First-principles data

## CaScGa (space group P4/nmm, No. 129), neutral vacancy on the Ca sublattice, 24-atom cell
HISS results
density of electronic states g(E) within roughly 0.4 eV on either side of the Fermi level: 0.619 states/eV per atom

## YScAg₄ (space group Cmmm, No. 65), neutral antisite Sc on the Ag sublattice (next to 5 Ag, 3 Sc and 2 Y), 36-atom cell
HISS results
density of electronic states g(E) within roughly 0.4 eV on either side of the Fermi level: 0.331 states/eV per atom

## Ge₃Bi₂S₆ (space group Cm, No. 8)
r²SCAN+rVV10 results
density of electronic states g(E) within roughly 0.4 eV on either side of the Fermi level: 0.171 states/eV per atom

## ZrTiFe₂H₂ (space group C2/m, No. 12)
HSE06 hybrid DFT results
remark: doubtful: the cells may be in different spin or electronic states, so their differences needn't come from the stated change
density of electronic states g(E) within roughly 0.4 eV on either side of the Fermi level: 0.341 states/eV per atom
TiFeH–ZrFeH mixing energy (Pmma endmembers as reference): 181.9 meV atom⁻¹

## Hf5Sb3 (space group Fmmm)
DFT (PBEsol) results
density of electronic states g(E) within roughly 0.4 eV on either side of the Fermi level: 0.476 states/eV per atom

## WMoCrC₃ (space group P6̄, No. 174)
r²SCAN+rVV10 results
density of electronic states g(E) within roughly 0.4 eV on either side of the Fermi level: 0.244 states/eV per atom

## Ti₂Mo₄Si₅ (space group C2/c, No. 15)
DFT (PBEsol) results
remark: doubtful: it relaxed to a cell whose proportions differ from the given one's by over 8%
density of electronic states g(E) within roughly 0.4 eV on either side of the Fermi level: 0.636 states/eV per atom

## Pt₂B (space group P6₃/mmc, No. 194), Cl dopant on a B site, 1 in 8
r²SCAN+D3(BJ) results
density of electronic states g(E) within roughly 0.4 eV on either side of the Fermi level: 0.387 states/eV per atom

## In₇As₅Sb₂ (space group C2/m, No. 12), Sn dopant on a Sb site, 1 in 4
r2SCAN meta-GGA results
density of electronic states g(E) within roughly 0.4 eV on either side of the Fermi level: 0.477 states/eV per atom

## YMnPt6 (space group P4/mmm)
DFT (PBEsol) results
density of electronic states g(E) within roughly 0.4 eV on either side of the Fermi level: 0.749 states/eV per atom
electron spin polarization in an energy window around EF: 17.53 %
highest spin moment of any atom: 3.797 μB

## YZr2Pt9 (space group P4/mmm), neutral Pt vacancy (site 3 of 4), 24-atom cell
vdW-DF2 results
remark: doubtful: the result may owe much to the strain of another method's geometry
density of electronic states g(E) within roughly 0.4 eV on either side of the Fermi level: 0.346 states/eV per atom

## Ca2IrRh3 (space group R-3m), neutral Ir vacancy, 24-atom cell
r2SCAN meta-GGA results
remark: doubtful: the average over energy may be far from the value at the Fermi level itself, and can even change the other way
density of electronic states g(E) within roughly 0.4 eV on either side of the Fermi level: 0.907 states/eV per atom

## Zr₂Ir₂Al₃Ga (space group Cm, No. 8)
r2SCAN meta-GGA results
density of electronic states g(E) within roughly 0.4 eV on either side of the Fermi level: 0.457 states/eV per atom
ZrIrGa₂–ZrIrAl₂ mixing energy (Cmcm endmembers as reference): -2.826 meV atom⁻¹

## Sr₂PtNi₃Sb₄ (space group P4̄m2, No. 115), neutral vacancy on the Ni sublattice (4-fold site), 30-atom cell
DFT (PBEsol) results
density of electronic states g(E) within roughly 0.4 eV on either side of the Fermi level: 0.526 states/eV per atom

## Zr₃Mn₈Ga (space group P3m1, No. 156), neutral vacancy on the Mn sublattice (next to 6 Mn), 36-atom cell
HISS results
density of electronic states g(E) within roughly 0.4 eV on either side of the Fermi level: 0.339 states/eV per atom
electron spin polarization in an energy window around EF: -3.88 %
highest spin moment of any atom: 3.772 μB

## Ca₃Sn₅ (space group Cmcm, No. 63)
HSE06 hybrid DFT results
density of electronic states g(E) within roughly 0.4 eV on either side of the Fermi level: 0.325 states/eV per atom

## HfRuNiZn (space group Pmmm, No. 47), Ti dopant on a Hf site, 25% Ti
DFT (PBEsol) results
density of electronic states g(E) within roughly 0.4 eV on either side of the Fermi level: 0.279 states/eV per atom

## Nb4CoP (space group P4/mcc)
DFT-LDA results
density of electronic states g(E) within roughly 0.4 eV on either side of the Fermi level: 0.904 states/eV per atom

## Hf₃Fe₂Ni (space group P4/mmm, No. 123), Pd dopant on a Ni site, 1 in 4
HISS results
density of electronic states g(E) within roughly 0.4 eV on either side of the Fermi level: 0.373 states/eV per atom

## Ba₂Pt₄Ga₃Sb (space group C222, No. 21)
WC results
density of electronic states g(E) within roughly 0.4 eV on either side of the Fermi level: 0.423 states/eV per atom

## NaLi₃B₄C₄ (space group P6̄m2, No. 187)
GAM results
density of electronic states g(E) within roughly 0.4 eV on either side of the Fermi level: 0.045 states/eV per atom
G_Hill: 109.0 GPa
VRH-averaged elastic modulus E: 261.0 GPa
C11: 589.9 GPa
C12: 76.45 GPa
C13: -8.81 GPa

## Hf₂ZrRu₃Co₃Al₃ (space group Imm2, No. 44)
vdW-DF3-opt1 results
density of electronic states g(E) within roughly 0.4 eV on either side of the Fermi level: 0.252 states/eV per atom
HfRuCoAl–ZrRuCoAl mixing energy (F4̄3m endmembers as reference): 0.415 meV atom⁻¹

## Hf₄Co₇Ge₆ (space group Im3̄m, No. 229)
mBEEF results
density of electronic states g(E) within roughly 0.4 eV on either side of the Fermi level: 0.506 states/eV per atom

## Ca2Au3Zn6 (space group P31m), neutral Au vacancy, 33-atom cell
r²SCAN+SOC results
density of electronic states g(E) within roughly 0.4 eV on either side of the Fermi level: 0.403 states/eV per atom